Simulation summary

[rev-vdW-DF2] the reaction SiN(C(CH3)(NCH3))(CH3)* → Me-amd* + Si* on Co/Si-terminated CoSi2(110), Me-amd: N,N'-dimethylacetamidinate (remark: this method missed its lab check): transition-state energy relative to the adsorbed reactant = 0.66 eV
[r2SCAN+rVV10//rev-vdW-DF2] NH* → H* + N* on Al-terminated Ni2Al3(10-11) (remark: the same calculation in rev-vdW-DF2 missed its lab check): transition-state energy relative to the adsorbed reactant = 1.52 eV